SCAN run on Li2AuSn in F-43m, cubic, under an applied pressure of 3 GPa finished: density of states N(E) averaged over approximately EF ± 0.2 eV = 0.227 states/eV per atom, ⟨vF⟩ = 11.30 10⁵ m/s
PET-OMat-S (machine-learned potential) run on Sr2MnCoO6 in P4/mmm, -0.5% biaxial strain in the (110) plane finished: volume per atom = 11.6 A^3/atom
GGA-PBE run on MnCu2P in I4_1/amd, tetragonal finished: max. atomic spin moment ms = 2.960 Bohr magnetons
r²SCAN run on Ag2CuSn in Pmm2, -1% uniaxial strain along [001] finished: lattice parameter along the a axis = 4.635 Å, cell parameter along the b axis = 6.041 Å, unit-cell parameter c = 4.945 Å, D_calc = 9.547 g/cm³, average nearest-neighbor distance = 2.833 Å, smallest first-neighbour distance of copper = 2.841 Å
r²SCANh run on Ba2TiSnO6 in P4/mmm, tetragonal, biaxial ε∥ = +1%, (001) plane finished: computed Eg = 3.03 eV
PET-OMat-S (machine-learned potential) run on CdGeS3 in R3m, rhombohedral (remark: doubtful: it includes the strain energy of another functional's geometry) finished: formation enthalpy = -0.13 eV atom⁻¹
LDA run on Cd2Si2P3I3 in Cm, monoclinic finished: density of states N(E) averaged over approximately EF ± 0.2 eV = 0.239 states/eV per atom
GGA-PBE run on CrHfN2 in P4/mmm finished: speed of sound (longitudinal, polycrystalline) = 6.677 km s⁻¹, S-wave velocity of the polycrystalline material = 3.966 km s⁻¹, θD from elastic constants = 594.8 K
LAK run on WMo2N3 in Cm, monoclinic (remark: doubtful: it includes the strain energy of another functional's geometry) finished: configurational energy relative to the ordered C2/m structure containing 50% unlike pairs = 0.634 meV per atom
PBE0@PBE run on Ga4HfO8 in C2/m, monoclinic finished: computed Eg = 5.39 eV
LDA run on wurtzite gallium mononitride finished: minimum optical phonon frequency ω_min at the Γ point (imaginary modes negative) = 139.8 cm^-1, ⟨ε∞⟩ = 5.686, mean long-wavelength refractive index = 2.385; vs measured: electronic permittivity = 5.3, refractive index = 2.35 (wurtzite, at 1000 nm)
MACE-MPA-0 (machine-learned potential) run on SrFe2P2 in I4/mmm, tetragonal, under an applied pressure of 2.5 GPa finished: volume per atom = 16.1 A^3/atom